Relaxed structures from a DFT study of the reaction chd* → cyclo[CH2CHCHCHCHCH]* + H* on Rh(111) precovered with 3.0 CH2CHCH2 per nm²

They can include metastable forms and reference structures, such as a clean host or a free molecule. Learned potentials proposed many of the starting structures, and made any amorphous part.

A slab (C9H15Rh64), relaxed in rev-vdW-DF2 with the first 32 atoms held:
88
Lattice="10.7803 0 0 -5.3901 9.336 0 0 0 25" pbc="T T F"
Rh 0 1.556 6
Rh 2.695 1.556 6
Rh 5.39 1.556 6
Rh 8.085 1.556 6
Rh -1.347 3.89 6
Rh 1.347 3.89 6
Rh 4.043 3.89 6
Rh 6.738 3.89 6
Rh -2.695 6.224 6
Rh 0 6.224 6
Rh 2.695 6.224 6
Rh 5.39 6.224 6
Rh -4.043 8.558 6
Rh -1.348 8.558 6
Rh 1.348 8.558 6
Rh 4.043 8.558 6
Rh 1.347 0.778 8.2
Rh 4.043 0.778 8.2
Rh 6.738 0.778 8.2
Rh 9.433 0.778 8.2
Rh 0 3.112 8.2
Rh 2.695 3.112 8.2
Rh 5.39 3.112 8.2
Rh 8.085 3.112 8.2
Rh -1.347 5.446 8.2
Rh 1.347 5.446 8.2
Rh 4.043 5.446 8.2
Rh 6.738 5.446 8.2
Rh -2.695 7.78 8.2
Rh 0 7.78 8.2
Rh 2.695 7.78 8.2
Rh 5.39 7.78 8.2
Rh 2.697 0.016 10.377
Rh 5.391 0.011 10.383
Rh 8.072 0.002 10.382
Rh 10.762 0.007 10.363
Rh 1.338 2.339 10.374
Rh 4.04 2.334 10.383
Rh 6.738 2.328 10.382
Rh 9.423 2.336 10.384
Rh -2.69 4.66 10.377
Rh 0.002 4.671 10.375
Rh 2.692 4.665 10.374
Rh 5.389 4.653 10.365
Rh -1.338 7.013 10.364
Rh 1.343 7.008 10.385
Rh 4.023 7.002 10.377
Rh 6.733 7.005 10.369
Rh 1.334 3.897 12.491
Rh 6.756 3.913 12.513
Rh -2.704 6.245 12.523
Rh 5.392 6.222 12.525
Rh 4.032 8.524 12.512
Rh -4.064 8.555 12.522
Rh -1.39 8.586 12.515
Rh 8.085 1.523 12.604
Rh -0.02 1.555 12.614
Rh 2.65 1.571 12.623
Rh 5.404 1.587 12.607
Rh -1.343 3.919 12.628
Rh 4.04 3.889 12.608
Rh -0.011 6.235 12.611
Rh 2.694 6.202 12.631
Rh 1.3 8.578 12.603
C 8.716 1.226 14.618
C -0.841 2.016 14.607
C 5.322 2.288 14.617
C 4.034 2.971 14.605
C 0.778 6.712 14.605
C 0.695 8.166 14.607
C 2.821 2.159 14.655
C -0.955 3.471 14.665
C 2.101 6.093 14.664
H 8.863 0.171 14.891
H 6.168 2.932 14.895
H -0.297 8.558 14.874
H 0.073 1.545 15.011
H 1.928 2.686 15.015
H -0.061 3.99 15.033
H 3.997 3.995 15.015
H 2.109 5.061 15.036
H -0.082 6.153 15.015
H 2.928 1.168 15.126
H 5.353 1.322 15.144
H 7.855 1.668 15.141
H -1.875 3.859 15.132
H 2.891 6.703 15.131
H 1.5 8.701 15.134
